[r²SCAN+rVV10 on rescaled PBEsol geometries] aluminum (Fm-3m, no. 225), open ledge with line direction [11-2] on the (111)-oriented surface, non-reconstructed, one atomic layer in height (remark: this method missed its lab check): formation energy per unit step length extrapolated to the non-interacting step limit from terrace widths between 5.7 and 14.2 Å = 103.1 meV/Å
[r²SCAN+rVV10 on rescaled PBEsol geometries] copper (Fm-3m, no. 225), step running along the [1-10] direction on the (110) facet, non-reconstructed, one atomic layer in height (remark: this method missed its lab check; not converged with the slab's thickness or the k-mesh): formation energy per unit step length extrapolated to the non-interacting step limit from terrace widths between 5.4 and 16.1 Å = 5.9 meV/Å
[DFT-PBEsol] ruthenium aluminide (Pm-3m, no. 221), step (edge ∥ [010]) on the (100) surface (Al termination), non-reconstructed, one atomic layer in height (remark: the same calculation in r2SCAN+rVV10 missed its lab check): formation energy per unit step length extrapolated to the non-interacting step limit from terrace widths between 6.0 and 14.9 Å = 318.1 meV/Å